Computed values

Calculations on ClH2Pr (R-3m, rhombohedral) with r²SCAN+rVV10 yield a ΔEf of -1.40 eV atom⁻¹.
With r²SCAN, we obtain for AmCs4O6 (R-3c, rhombohedral) a ΔEf of -1.77 eV atom⁻¹.